Ba2GaVO6 [Fm-3m, cubic] by TPSS (remark: doubtful: it includes the strain energy of another functional's geometry) => enthalpy of formation -2.5 eV atom⁻¹
wilkmanite (Ni3Se4) [C2/m, monoclinic], (110) facet, 6.9 Å film by MACE-MPA-0 (machine-learned potential) => surface energy γ 0.5 J m-2